1. gaseous RuCl2(NH2)⁻, triplet, anion of: amidodichlororuthenium: ωB97M-V//ωB97X-D3(BJ) (remark: the singlet is spin-contaminated, so the true gap is probably about twice this) ΔE_elec(singlet − triplet) 0.35 eV
2. gaseous MoO2I⁻, triplet, anion of: iododioxomolybdenum: ωB97M-V//ωB97X-D3(BJ) (remark: the singlet is spin-contaminated, so the true gap may differ much) ΔE_elec(singlet − triplet) 0.15 eV
3. gaseous TiCl3(NH3)⁻, triplet, anion of: amminetrichlorotitanium: r2SCAN-D4//ωB97X-D3(BJ) (remark: the singlet is spin-contaminated, so the true gap is probably about twice this) ΔE_elec(singlet − triplet) 0.50 eV
4. gaseous TiCl2(NEt2)⁻, triplet, anion of: dichloro(diethylamido)titanium: r2SCAN-D4//ωB97X-D3(BJ) (remark: the singlet is spin-contaminated, so the true gap may differ much) ΔE_elec(singlet − triplet) 0.24 eV
5. gaseous Mo(NtBu)2, name: bis(tert-butylimido)molybdenum: r2SCAN-D4//ωB97X-D3(BJ) (remark: the singlet is spin-contaminated, so the true gap may differ much; a ground state's spin is unsure) ΔE_elec(singlet − triplet) 0.06 eV
6. gaseous MoCl(CO)5⁺, triplet, cation of: pentacarbonylchloromolybdenum: r2SCAN-D4//ωB97X-D3(BJ) (remark: the singlet is spin-contaminated, so the true gap is probably about twice this) ΔE_elec(singlet − triplet) 0.20 eV
7. gaseous PtS, name: platinum monosulfide: r2SCAN-D4//ωB97X-D3(BJ) (remark: the singlet is spin-contaminated, so the true gap is probably about twice this) ΔE_elec(singlet − triplet) 0.23 eV
8. gaseous Ti(NH2)(NMe2)2⁻, triplet, anion of: amidobis(dimethylamido)titanium: r2SCAN-D4//ωB97X-D3(BJ) (remark: the singlet is spin-contaminated, so the true gap may differ much; a ground state's spin is unsure; the ion is at best metastable) ΔE_elec(singlet − triplet) 0.06 eV